Relaxed structures from a DFT study of the step SiH2Cl2(g) → SiHCl2* + H* (at the two atoms of one dimer (bare Ge and bare Ge)) on clean Ge(001)-2×1

They can include metastable forms, forms that only their symmetry keeps from distorting, and reference structures, such as a clean host or a free molecule. Many lattices were held, and may come from another functional. Learned potentials proposed many of the starting structures, and made any amorphous part.

A slab (2 Cl, 112 Ge, 34 H and 1 Si atoms), relaxed in r2SCAN+rVV10 with the first 64 atoms held:
149
Lattice="16.001 0 0 0 16.001 0 0 0 22" pbc="T T F"
H 2 0.829 4.75
H 6 0.829 4.75
H 10.001 0.829 4.75
H 14.001 0.829 4.75
H 2 3.171 4.75
H 6 3.171 4.75
H 10.001 3.171 4.75
H 14.001 3.171 4.75
H 2 4.829 4.75
H 6 4.829 4.75
H 10.001 4.829 4.75
H 14.001 4.829 4.75
H 2 7.171 4.75
H 6 7.171 4.75
H 10.001 7.171 4.75
H 14.001 7.171 4.75
H 2 8.83 4.75
H 6 8.83 4.75
H 10.001 8.83 4.75
H 14.001 8.83 4.75
H 2 11.172 4.75
H 6 11.172 4.75
H 10.001 11.172 4.75
H 14.001 11.172 4.75
H 2 12.83 4.75
H 6 12.83 4.75
H 10.001 12.83 4.75
H 14.001 12.83 4.75
H 2 15.172 4.75
H 6 15.172 4.75
H 10.001 15.172 4.75
H 14.001 15.172 4.75
Ge 2 2 5.75
Ge 6 2 5.75
Ge 10.001 2 5.75
Ge 14.001 2 5.75
Ge 2 6 5.75
Ge 6 6 5.75
Ge 10.001 6 5.75
Ge 14.001 6 5.75
Ge 2 10.001 5.75
Ge 6 10.001 5.75
Ge 10.001 10.001 5.75
Ge 14.001 10.001 5.75
Ge 2 14.001 5.75
Ge 6 14.001 5.75
Ge 10.001 14.001 5.75
Ge 14.001 14.001 5.75
Ge 0 2 7.164
Ge 4 2 7.164
Ge 8.001 2 7.164
Ge 12.001 2 7.164
Ge 0 6 7.164
Ge 4 6 7.164
Ge 8.001 6 7.164
Ge 12.001 6 7.164
Ge 0 10.001 7.164
Ge 4 10.001 7.164
Ge 8.001 10.001 7.164
Ge 12.001 10.001 7.164
Ge 0 14.001 7.164
Ge 4 14.001 7.164
Ge 8.001 14.001 7.164
Ge 12.001 14.001 7.164
Ge 4.065 0 8.581
Ge 7.993 0 8.586
Ge 12.061 0 8.584
Ge 15.987 0 8.584
Ge 4.018 4 8.583
Ge 7.938 3.998 8.58
Ge 12.014 3.997 8.576
Ge 15.943 3.999 8.578
Ge 4.065 8 8.583
Ge 7.977 8.001 8.577
Ge 12.048 8.001 8.579
Ge 15.991 8.001 8.579
Ge 4.018 12 8.583
Ge 7.937 12.004 8.58
Ge 12.014 12.004 8.576
Ge 15.943 12.003 8.578
Ge 2.033 0 9.908
Ge 10.037 0.001 9.924
Ge 1.971 4 9.907
Ge 9.974 3.997 9.901
Ge 2.033 8.001 9.91
Ge 10.016 8.001 9.907
Ge 1.971 12.001 9.908
Ge 9.973 12.005 9.899
Ge 6.032 0 10.093
Ge 14.028 0 10.095
Ge 5.973 4.005 10.098
Ge 13.973 3.99 10.081
Ge 6.029 8 10.101
Ge 14.022 8.001 10.074
Ge 5.973 11.995 10.097
Ge 13.973 12.012 10.08
Ge 2.001 2.001 11.304
Ge 9.997 2.008 11.315
Ge 2 5.999 11.303
Ge 9.95 5.989 11.275
Ge 1.999 10.002 11.307
Ge 9.947 10.013 11.273
Ge 2 14 11.303
Ge 9.996 13.993 11.312
Ge 14.021 5.997 11.531
Ge 14.02 10.005 11.53
Ge 6 2.001 11.559
Ge 14 2.001 11.563
Ge 6.016 5.999 11.574
Ge 6.014 10.002 11.572
Ge 6 14 11.559
Ge 14 14 11.565
Ge 11.903 6.014 12.812
Ge 11.901 9.991 12.807
Ge 3.914 1.871 12.905
Ge 11.916 1.865 12.917
Ge 0.086 2.131 12.904
Ge 8.079 2.134 12.915
Ge 0.086 5.866 12.906
Ge 8.117 5.902 12.902
Ge 3.917 6.132 12.903
Ge 3.918 9.869 12.904
Ge 0.083 10.132 12.909
Ge 8.114 10.099 12.901
Ge 0.087 13.868 12.905
Ge 8.08 13.864 12.913
Ge 3.914 14.131 12.904
Ge 11.914 14.139 12.916
Ge 0.988 -0.001 13.694
Ge 8.985 -0.001 13.692
Ge 3.012 4.003 13.695
Ge 10.959 3.96 13.738
Ge 0.983 7.999 13.694
Ge 3.012 11.998 13.696
Ge 10.957 12.045 13.737
Ge 8.67 8.001 14.066
Ge 11.172 8.003 14.052
Ge 3.38 0 14.528
Ge 11.377 0.001 14.532
Ge 0.615 3.997 14.532
Ge 8.565 4.021 14.539
Ge 3.376 8.001 14.527
Ge 0.615 12.002 14.533
Ge 8.564 11.98 14.539
H 8.25 8.001 15.552
Si 12.153 8.031 16.195
H 13.634 8.064 16.191
Cl 11.585 6.347 17.225
Cl 11.514 9.706 17.199

A slab (2 Cl, 112 Ge, 34 H and 1 Si atoms), relaxed in rev-vdW-DF2 with the first 64 atoms held:
149
Lattice="16.001 0 0 0 16.001 0 0 0 22" pbc="T T F"
H 2 0.829 4.75
H 6 0.829 4.75
H 10.001 0.829 4.75
H 14.001 0.829 4.75
H 2 3.171 4.75
H 6 3.171 4.75
H 10.001 3.171 4.75
H 14.001 3.171 4.75
H 2 4.829 4.75
H 6 4.829 4.75
H 10.001 4.829 4.75
H 14.001 4.829 4.75
H 2 7.171 4.75
H 6 7.171 4.75
H 10.001 7.171 4.75
H 14.001 7.171 4.75
H 2 8.83 4.75
H 6 8.83 4.75
H 10.001 8.83 4.75
H 14.001 8.83 4.75
H 2 11.172 4.75
H 6 11.172 4.75
H 10.001 11.172 4.75
H 14.001 11.172 4.75
H 2 12.83 4.75
H 6 12.83 4.75
H 10.001 12.83 4.75
H 14.001 12.83 4.75
H 2 15.172 4.75
H 6 15.172 4.75
H 10.001 15.172 4.75
H 14.001 15.172 4.75
Ge 2 2 5.75
Ge 6 2 5.75
Ge 10.001 2 5.75
Ge 14.001 2 5.75
Ge 2 6 5.75
Ge 6 6 5.75
Ge 10.001 6 5.75
Ge 14.001 6 5.75
Ge 2 10.001 5.75
Ge 6 10.001 5.75
Ge 10.001 10.001 5.75
Ge 14.001 10.001 5.75
Ge 2 14.001 5.75
Ge 6 14.001 5.75
Ge 10.001 14.001 5.75
Ge 14.001 14.001 5.75
Ge 0 2 7.164
Ge 4 2 7.164
Ge 8.001 2 7.164
Ge 12.001 2 7.164
Ge 0 6 7.164
Ge 4 6 7.164
Ge 8.001 6 7.164
Ge 12.001 6 7.164
Ge 0 10.001 7.164
Ge 4 10.001 7.164
Ge 8.001 10.001 7.164
Ge 12.001 10.001 7.164
Ge 0 14.001 7.164
Ge 4 14.001 7.164
Ge 8.001 14.001 7.164
Ge 12.001 14.001 7.164
Ge 4.067 0 8.629
Ge 7.998 0.001 8.626
Ge 12.06 0 8.634
Ge 15.991 0.001 8.624
Ge 4.011 4 8.622
Ge 7.931 3.998 8.625
Ge 12.01 3.996 8.615
Ge 15.944 3.999 8.625
Ge 4.066 8 8.632
Ge 7.981 8.001 8.618
Ge 12.045 8 8.626
Ge 15.997 8.001 8.621
Ge 4.012 11.999 8.622
Ge 7.931 12.005 8.624
Ge 12.01 12.004 8.614
Ge 15.944 12.003 8.625
Ge 2.03 0.002 10.001
Ge 10.031 0.001 10.024
Ge 1.974 4 10.003
Ge 9.973 3.991 9.985
Ge 2.029 8.002 10.007
Ge 10.012 8.001 10.002
Ge 1.974 11.998 10.002
Ge 9.973 12.009 9.982
Ge 14.028 8.001 10.145
Ge 6.041 0 10.167
Ge 14.033 0 10.171
Ge 5.963 4.009 10.172
Ge 13.968 3.99 10.152
Ge 6.035 8 10.178
Ge 5.963 11.994 10.172
Ge 13.967 12.012 10.152
Ge 2 2.001 11.448
Ge 1.999 5.999 11.449
Ge 9.95 5.979 11.404
Ge 9.945 10.023 11.404
Ge 1.999 14.001 11.44
Ge 9.991 2.013 11.46
Ge 1.997 10.002 11.453
Ge 9.992 13.987 11.454
Ge 14.033 5.998 11.636
Ge 14.031 10.005 11.634
Ge 5.999 2.002 11.665
Ge 13.999 2.004 11.671
Ge 6.017 5.999 11.688
Ge 6.016 10.003 11.684
Ge 5.999 13.999 11.668
Ge 13.998 13.998 11.674
Ge 11.919 6.009 12.962
Ge 11.915 9.997 12.958
Ge 3.93 1.848 13.072
Ge 11.927 1.842 13.082
Ge 0.071 2.152 13.071
Ge 8.059 2.16 13.087
Ge 0.074 5.838 13.08
Ge 8.108 5.873 13.065
Ge 3.93 6.159 13.07
Ge 3.932 9.846 13.072
Ge 8.104 10.126 13.067
Ge 0.069 10.155 13.082
Ge 0.074 13.841 13.068
Ge 8.063 13.837 13.082
Ge 3.925 14.156 13.068
Ge 11.924 14.163 13.08
Ge 8.993 -0.001 13.869
Ge 3.003 4.004 13.877
Ge 10.946 3.954 13.935
Ge 0.991 7.997 13.885
Ge 3.002 12 13.878
Ge 10.944 12.051 13.935
Ge 0.998 15.998 13.873
Ge 8.645 8 14.234
Ge 11.163 8.004 14.215
Ge 3.417 0 14.775
Ge 11.41 0.002 14.779
Ge 0.58 3.991 14.785
Ge 8.517 4.025 14.795
Ge 3.414 8.002 14.779
Ge 0.578 12.005 14.785
Ge 8.516 11.976 14.796
H 8.234 7.998 15.739
Si 12.227 8.04 16.336
H 13.721 8.08 16.293
Cl 11.705 6.344 17.412
Cl 11.615 9.729 17.378

A slab (2 Cl, 112 Ge, 34 H and 1 Si atoms), relaxed in PBEsol with the first 64 atoms held:
149
Lattice="16.001 0 0 0 16.001 0 0 0 22" pbc="T T F"
H 2 0.829 4.75
H 6 0.829 4.75
H 10.001 0.829 4.75
H 14.001 0.829 4.75
H 2 3.171 4.75
H 6 3.171 4.75
H 10.001 3.171 4.75
H 14.001 3.171 4.75
H 2 4.829 4.75
H 6 4.829 4.75
H 10.001 4.829 4.75
H 14.001 4.829 4.75
H 2 7.171 4.75
H 6 7.171 4.75
H 10.001 7.171 4.75
H 14.001 7.171 4.75
H 2 8.83 4.75
H 6 8.83 4.75
H 10.001 8.83 4.75
H 14.001 8.83 4.75
H 2 11.172 4.75
H 6 11.172 4.75
H 10.001 11.172 4.75
H 14.001 11.172 4.75
H 2 12.83 4.75
H 6 12.83 4.75
H 10.001 12.83 4.75
H 14.001 12.83 4.75
H 2 15.172 4.75
H 6 15.172 4.75
H 10.001 15.172 4.75
H 14.001 15.172 4.75
Ge 2 2 5.75
Ge 6 2 5.75
Ge 10.001 2 5.75
Ge 14.001 2 5.75
Ge 2 6 5.75
Ge 6 6 5.75
Ge 10.001 6 5.75
Ge 14.001 6 5.75
Ge 2 10.001 5.75
Ge 6 10.001 5.75
Ge 10.001 10.001 5.75
Ge 14.001 10.001 5.75
Ge 2 14.001 5.75
Ge 6 14.001 5.75
Ge 10.001 14.001 5.75
Ge 14.001 14.001 5.75
Ge 0 2 7.164
Ge 4 2 7.164
Ge 8.001 2 7.164
Ge 12.001 2 7.164
Ge 0 6 7.164
Ge 4 6 7.164
Ge 8.001 6 7.164
Ge 12.001 6 7.164
Ge 0 10.001 7.164
Ge 4 10.001 7.164
Ge 8.001 10.001 7.164
Ge 12.001 10.001 7.164
Ge 0 14.001 7.164
Ge 4 14.001 7.164
Ge 8.001 14.001 7.164
Ge 12.001 14.001 7.164
Ge 4.07 0 8.594
Ge 7.994 0 8.597
Ge 12.065 0 8.597
Ge 15.987 0.001 8.596
Ge 4.018 4 8.595
Ge 7.935 3.998 8.593
Ge 12.014 3.997 8.587
Ge 15.941 3.999 8.591
Ge 4.069 8 8.596
Ge 7.978 8.001 8.589
Ge 12.05 8 8.592
Ge 15.992 8.001 8.591
Ge 4.018 12 8.594
Ge 7.934 12.004 8.592
Ge 12.014 12.004 8.586
Ge 15.941 12.003 8.591
Ge 2.034 0.001 9.932
Ge 10.037 0 9.95
Ge 1.971 4 9.933
Ge 9.974 3.995 9.926
Ge 2.033 8.001 9.936
Ge 10.016 8.001 9.932
Ge 1.972 12 9.933
Ge 9.973 12.005 9.923
Ge 6.037 0 10.116
Ge 14.031 0 10.12
Ge 5.971 4.007 10.121
Ge 13.97 3.99 10.102
Ge 6.033 8 10.124
Ge 14.025 8.001 10.096
Ge 5.971 11.994 10.121
Ge 13.969 12.013 10.102
Ge 2 2 11.348
Ge 1.999 5.999 11.347
Ge 9.953 5.988 11.315
Ge 1.999 10.002 11.35
Ge 9.95 10.014 11.315
Ge 2.001 14.001 11.343
Ge 9.995 2.008 11.358
Ge 9.994 13.992 11.353
Ge 6 2.001 11.589
Ge 13.999 2.002 11.595
Ge 6.017 6 11.608
Ge 14.025 5.997 11.562
Ge 6.016 10.001 11.605
Ge 14.023 10.005 11.561
Ge 6 14 11.59
Ge 13.999 14 11.598
Ge 8.117 5.887 12.948
Ge 11.909 6.015 12.861
Ge 3.921 6.149 12.949
Ge 3.923 9.853 12.95
Ge 11.905 9.99 12.858
Ge 8.114 10.112 12.948
Ge 0.085 13.852 12.95
Ge 3.917 14.148 12.95
Ge 11.918 1.846 12.963
Ge 3.919 1.855 12.952
Ge 0.081 2.145 12.953
Ge 8.074 2.148 12.963
Ge 0.084 5.847 12.956
Ge 0.081 10.148 12.957
Ge 8.075 13.848 12.96
Ge 11.915 14.159 12.961
Ge 2.992 4.003 13.715
Ge 1.003 7.998 13.717
Ge 2.992 11.999 13.714
Ge 1.009 15.999 13.715
Ge 9.006 15.999 13.715
Ge 10.931 3.95 13.761
Ge 10.929 12.055 13.76
Ge 8.662 8 14.103
Ge 11.158 8.003 14.106
Ge 3.388 0 14.601
Ge 11.384 0.001 14.608
Ge 0.611 3.995 14.608
Ge 8.553 4.02 14.611
Ge 3.382 8.001 14.6
Ge 0.611 12.003 14.606
Ge 8.551 11.98 14.613
H 8.248 7.998 15.6
H 13.646 8.085 16.244
Si 12.15 8.038 16.254
Cl 11.616 6.349 17.308
Cl 11.512 9.707 17.281
